Simulation summary

- unsupported 8-cation-layer HfO₂ (-101) slab cleaved from the monoclinic P21/c phase, at +1.5% biaxial strain, bare: one-shot HSE06 on r2SCAN+rVV10 orbitals and geometries (remark: not checked against measurements; the k-mesh can miss a band edge) ionisation energy (mean of both faces) 7.40 eV, electron affinity (mean of both faces) 1.42 eV, theoretical band gap (counting any surface states) 5.98 eV
- slab model of the orthorhombic Pca21 ZrO₂ (010) surface (free-standing, 6 cation layers), polar axis c, with 4 H2O taken up on each face per 27 Å² cell: one-shot HSE06 on r2SCAN+rVV10 orbitals and geometries (remark: not checked against measurements; some molecules are loosely bound and turn easily; sensitive to the arrangement of H; the k-mesh can miss a band edge) ionisation energy (face with the higher vacuum level) 8.50 eV, ionisation energy (face with the lower vacuum level) 7.04 eV, electron affinity (face with the higher vacuum level) 2.83 eV, electron affinity (face with the lower vacuum level) 1.37 eV, theoretical band gap (counting any surface states) 5.67 eV
- unsupported 8-cation-layer Hf₀.₅Zr₀.₅O₂ (110) slab cleaved from the monoclinic P21/c phase, Hf and Zr in alternate planes, bare: r2SCAN+rVV10 (remark: not checked against measurements; the k-mesh can miss a band edge) ionisation energy (face with the higher vacuum level) 5.97 eV, ionisation energy (face with the lower vacuum level) 5.93 eV, electron affinity (face with the higher vacuum level) 1.84 eV, electron affinity (face with the lower vacuum level) 1.80 eV, theoretical band gap (counting any surface states) 4.13 eV